Calculated properties

r2SCAN+rVV10 run on Rb₂PdI₂Br₄ [I4/mmm, #139] finished: distance to the next valence band = 0.00 eV
r2SCAN+rVV10 run on Tl₃Mn₂ZrSe₆ [C2/m, #12] finished: volume = 24.7 Å³/atom